SmTb(PO4)2 [I-4m2]
functional: hybrid DFT (HSE06)
remark: 4f levels left out
calculated VBM–CBM gap: 7.72 eV

Ti3CN2 [Immm]
functional: hybrid DFT (HSE06)
calculated VBM–CBM gap: 0.00 eV

Y3Mg3Pd2Au [P-62m]
functional: DFT (r2SCAN)
calculated VBM–CBM gap: 0.00 eV

BaCuCmTe3 [Cmcm]
functional: r²SCAN+rVV10
calculated VBM–CBM gap: 0.80 eV

Ba10Sb4O3 [I4/mmm]
functional: hybrid DFT (HSE06)
calculated VBM–CBM gap: 0.00 eV

Ca3Zr2O7 [Cmcm]
functional: GW (G0W0@r²SCAN)
calculated VBM–CBM gap: 5.77 eV

Cs2SrU2S7 [I4/mmm]
functional: hybrid DFT (HSE06)
calculated VBM–CBM gap: 1.98 eV

MnBO3 [C2/c]
functional: GW (G0W0@r²SCAN)
calculated VBM–CBM gap: 1.57 eV

Hf3O3N2 [Cmcm]
functional: hybrid DFT (HSE06)
calculated VBM–CBM gap: 4.58 eV

C18H34Ge4S2 [P-1]
functional: hybrid DFT (HSE06)
calculated VBM–CBM gap: 3.18 eV

Tl2CeAcS4 [P2/m]
functional: hybrid DFT (HSE06)
calculated VBM–CBM gap: 2.60 eV

Y6Si2Bi [Immm]
functional: DFT (r2SCAN)
calculated VBM–CBM gap: 0.00 eV

Al17O21N3 [P1]
functional: hybrid DFT (HSE06)
calculated VBM–CBM gap: 5.87 eV

Cs5OBrCl2 [Immm]
functional: hybrid DFT (HSE06)
calculated VBM–CBM gap: 1.95 eV

Na3FeIn2O6 [C2/m]
functional: hybrid DFT (HSE06)
calculated VBM–CBM gap: 3.59 eV

CsAgThS3 [Cmcm]
functional: r²SCAN+rVV10
calculated VBM–CBM gap: 2.79 eV